Formula & Case & Method & Magnetic moment per atom [Bohr magnetons per atom] \\
\hline
WRh₂Co intermetallic & film with its surfaces parallel to the (100) planes, t_film ≈ 8 Å, surface ∥ parent {0001}_hex, Mo replacing the outermost Co & DFT-HSE06 & 0.27 \\